Computed values

r²SCAN gives a Zn atom (neighbours O at 1.81, 1.82 and 2.05 Å; nearest metal Ga at 2.94 Å; 2.38 Å from the defect) at an O vacancy (charge +1; the missing O was bonded to 2 Ga and 1 Zn; nearest metals Ga at 1.8 Å, Ga at 1.8 Å, Zn at 2.4 Å, Ga at 3.9 Å and In at 3.9 Å) in amorphous InGaZnO4 (a-InGaZnO4) (remark: a learned potential made the glass; this form is never the stable one in HSE06) a local s spin magnetization inside the PAW sphere of -0.002 electrons, a l = 1 projected spin population in the atom's PAW augmentation sphere of 0.003 electrons and a d spin density integrated over the atom's PAW sphere of 0.008 electrons.

r²SCAN predicts that a Zn atom (neighbours O at 1.99, 2.00, 2.02, 2.26 and 2.35 Å; nearest metal Ga at 2.87 Å; 4.2 Å from the defect) at an O vacancy (charge +1; the missing O was bonded to 1 Ga and 2 Zn; nearest metals Ga at 1.5 Å, Zn at 2.1 Å, Zn at 2.2 Å, Ga at 2.9 Å and Ga at 3.2 Å) in amorphous gallium zinc oxide with an atomic Ga:Zn ratio of 1:1 (remark: a learned potential made the glass; this form is never the stable one in HSE06) has a local s spin magnetization inside the PAW sphere of 0.003 electrons, a l = 1 projected spin population in the atom's PAW augmentation sphere of 0.001 electrons and a d spin density integrated over the atom's PAW sphere of 0.002 electrons.

r²SCAN predicts that an H atom (neighbours Ga at 1.57 Å (which has 3 O), In at 2.10 Å (5 O); nearest O at 2.56 and 2.56 Å) at an O vacancy holding one H (charge 0; as H on metal; the missing O was bonded to 1 In and 2 Ga; nearest metals Ga at 1.8 Å, In at 2.1 Å, Ga at 2.7 Å, Ga at 3.5 Å and Ga at 3.6 Å) in amorphous indium gallium oxide with an atomic In:Ga ratio of 1:5 (remark: a learned potential made the glass; it may ionize in a larger cell; this form is never the stable one in HSE06) has a local s spin magnetization inside the PAW sphere of 0.004 electrons.

HSE06 on r2SCAN geometries predicts that a Ga atom (neighbours O at 1.81, 1.84, 1.85 and 1.91 Å; H at 2.04 Å; nearest metal Zn at 3.04 Å; 2.04 Å from the defect) at interstitial H (charge 0; as H on metal; nearest metals Ga at 2.0 Å, Ga at 2.1 Å, Ga at 2.3 Å, Ga at 2.5 Å and Ga at 3.0 Å) in amorphous gallium zinc oxide with an atomic Ga:Zn ratio of 5:1 (remark: a learned potential made the glass; this form is never the stable one in HSE06) has a local s spin magnetization inside the PAW sphere of -0.007 electrons, a l = 1 projected spin population in the atom's PAW augmentation sphere of -0.005 electrons and a d spin density integrated over the atom's PAW sphere of 0.011 electrons.